We ran r²SCAN on HfFeCu2 (P1) (remark: the magnetic order is undecided) and found that its largest local moment is 2.42 μ_B and its absolute value of the spin polarization at EF is 5 %.